Crystal	Case	Theory	Remark	Result
amorphous InGaZnO4	O atom (bonded to 1 In, 1 Ga and 2 Zn; 3.81 Å from the defect) at interstitial H (charge +1; as a hydroxyl; nearest metals Zn at 2.2 Å, In at 2.6 Å, Ga at 2.7 Å, In at 2.8 Å and Ga at 2.9 Å)	r2SCAN meta-GGA	such values missed their lab check; a learned potential made the glass	¹⁷O quadrupole coupling constant (C_Q) 1.93 MHz; electric field gradient asymmetry parameter 0.85
amorphous indium gallium oxide with an atomic In:Ga ratio of 3:1	O atom (bonded to 2 In and 1 Ga at 1.83 to 2.18 Å), undefected host, quenched structure no. 3	r2SCAN meta-GGA	such values missed their lab check; a learned potential made the glass	¹⁷O quadrupole coupling constant (C_Q) 6.20 MHz; electric field gradient asymmetry parameter 0.35
amorphous In-Ga-Zn oxide (In:Ga:Zn = 1:1:4)	O atom (bonded to 1 Ga and 2 Zn; 3.35 Å from the defect) at an O vacancy holding one H (charge +1; as H on metal; the missing O was bonded to 1 In and 3 Zn; nearest metals Zn at 1.7 Å, Zn at 1.9 Å, In at 2.2 Å, Zn at 2.5 Å and Ga at 3.6 Å)	r2SCAN meta-GGA	such values missed their lab check; a learned potential made the glass	¹⁷O quadrupole coupling constant (C_Q) 4.82 MHz; electric field gradient asymmetry parameter 0.35
amorphous 1:3:2 indium-gallium-zinc oxide	O atom (bonded to 1 In and 2 Ga at 1.84 to 2.24 Å), undefected host, quenched structure no. 2	r2SCAN with semicore states	such values missed their lab check; a learned potential made the glass	¹⁷O quadrupole coupling constant (C_Q) 6.11 MHz
amorphous 10:1:1 indium-gallium-zinc oxide	O atom (bonded to 3 In at 2.04 to 2.15 Å), undefected host, quenched structure no. 2	HSE06 on r2SCAN geometries	such values missed their lab check; a learned potential made the glass	¹⁷O quadrupole coupling constant (C_Q) 3.90 MHz
amorphous 3:1:2 indium-gallium-zinc oxide	O atom (bonded to 2 In and 1 Ga; to 1 In, 1 Ga and 1 Zn without the defect; 3.71 Å from the defect) at interstitial H (charge +1; as a hydroxyl; nearest metals Zn at 2.4 Å, In at 2.5 Å, Ga at 2.6 Å, Ga at 2.9 Å and In at 2.9 Å)	LAK on r2SCAN geometries	such values missed their lab check; a learned potential made the glass; includes a lasting rearrangement of the glass	¹⁷O quadrupole coupling constant (C_Q) 5.06 MHz
amorphous Ga2O3	O atom (bonded to 3 Ga; 2.90 Å from the defect) at an O vacancy holding one H (charge -1; as H on metal; the missing O was bonded to 3 Ga; nearest metals Ga at 1.6 Å, Ga at 1.9 Å, Ga at 2.4 Å, Ga at 3.2 Å and Ga at 3.5 Å)	r2SCAN meta-GGA	such values missed their lab check; a learned potential made the glass; metals trap two of the electrons, and in HSE06 such forms are almost never as stable as charge +1	¹⁷O quadrupole coupling constant (C_Q) 3.80 MHz; electric field gradient asymmetry parameter 0.49
amorphous 2:1:3 indium-gallium-zinc oxide	O atom (bonded to 1 In and 3 Zn at 1.90 to 2.18 Å), undefected host, quenched structure no. 1	r2SCAN with semicore states	such values missed their lab check; a learned potential made the glass	¹⁷O quadrupole coupling constant (C_Q) 3.08 MHz
amorphous In2O3	O atom (bonded to 4 In; 3.02 Å from the defect) at an O vacancy holding one H (charge +1; as H on metal; the missing O was bonded to 3 In; nearest metals In at 2.1 Å, In at 2.3 Å, In at 3.1 Å, In at 3.7 Å and In at 3.9 Å)	HSE06 on r2SCAN geometries	such values missed their lab check; a learned potential made the glass; includes a lasting rearrangement of the glass	¹⁷O quadrupole coupling constant (C_Q) 1.92 MHz
amorphous 2:1:1 indium-gallium-zinc oxide	O atom (neighbours Ga at 1.84 Å (which has 3 O), In at 2.13 Å (6 O), In at 2.15 Å (6 O); 3.07 Å from the defect) at an O vacancy (charge 0; the missing O was bonded to 1 In, 1 Ga and 1 Zn; nearest metals Zn at 1.5 Å, Ga at 1.7 Å, In at 2.1 Å, Ga at 2.9 Å and Zn at 3.5 Å)	r2SCAN meta-GGA	such values missed their lab check; a learned potential made the glass; the sign means little, as η is near 1	¹⁷O quadrupole coupling constant (C_Q) 3.63 MHz; electric field gradient asymmetry parameter 0.97
amorphous In-Ga-Zn oxide (In:Ga:Zn = 1:1:2)	O atom (neighbours Ga at 1.82 Å (which has 4 O), Ga at 1.82 Å (4 O), In at 2.21 Å (6 O); 2.55 Å from the defect) at an O vacancy holding one H (charge +1; as H on metal; the missing O was bonded to 1 Ga and 2 Zn; nearest metals Zn at 1.7 Å, Zn at 1.8 Å, Ga at 2.6 Å, Zn at 3.1 Å and Ga at 3.2 Å)	LAK on r2SCAN geometries	such values missed their lab check; a learned potential made the glass; the sign means little, as η is near 1	¹⁷O quadrupole coupling constant (C_Q) 4.93 MHz; electric field gradient asymmetry parameter 0.95